PBE predicts that MoSnS2Se2 in P-6m2 (remark: doubtful: the gap is so narrow that the bands may be crossed or inverted) has a computed smallest direct gap of 1.135 eV.
PW91 gives LaYO3 (lanthanum yttrium oxide) in P3m1 a computed smallest direct gap of 4.442 eV.
HSE06 predicts that Al2PAs in Cm has a computed smallest direct gap of 2.226 eV.
HSE06 predicts that Ti2Sc2O7 in C2/m has a computed smallest direct gap of 5.456 eV.